Simulation summary

individual C atom on the (110) surface of Mo | r²SCAN+rVV10 | distance to the closest Mo atom at the energetically most favorable site: 1.99 Å | perpendicular height over the clean surface's highest atom, in the most favorable site: 0.42 Å | atoms-in-molecules (AIM) charge at the lowest-energy site: -1.41 e | adatom local spin magnetic moment, magnitude, by Hirshfeld analysis at the energetically most favourable site: 0.00 μ_B